Task: estimate the r²SCAN+rVV10 result for a C atom (bonded to 3 H and N; one of 6 alike) of intact adsorbed Ga(NMe2)3 on amorphous InGaZnO₄ surface at a coverage of 6.9 OH per nm² (at a coverage of 0.86/nm²) (remark: one small patch, and a learned potential made the glass; the surface is metastable, as it has a lower form; a bond of the surface opens).
Answer: shortest C-H bond distance 1.09 Å, longest C-H bond distance 1.10 Å, d(C–N) 1.47 Å and vertical offset Δz from the highest non-H atom of the pre-adsorption surface 2.4 Å

Q: What does r²SCAN+rVV10 give for a C atom (bonded to 2 H and 2 C) of intact adsorbed (3-aminopropyl)triethoxysilane on H/Ru(0001) (1 ML, fcc hollow) (at a coverage of 0.63/nm²) (remark: at best metastable, as a reacted form is lower)?
A: The shortest C-H bond distance is 1.09 Å, the longest C-H bond distance is 1.10 Å, the min. C-C bond distance is 1.52 Å, the max. C-C bond distance is 1.55 Å and the vertical offset Δz from the highest non-H atom of the pre-adsorption surface is 4.7 Å.